Calculated properties

1. surface-fluorinated bixbyite-type In2O3(111) with 3.4 F atoms/nm² in bridging positions, etch step *InF2 + *O + HF(g) + H2O(g) → *InF2-F + *O-H + H2O(g) (HF splitting its H-F bond over InF2 and O, with H2O as the proton's relay), in-plane cell area of 1.78 nm²: r²SCAN+rVV10 newly formed In–F bond distance in the product state 2.02 Å, newly formed O–H bond distance in the product state 1.00 Å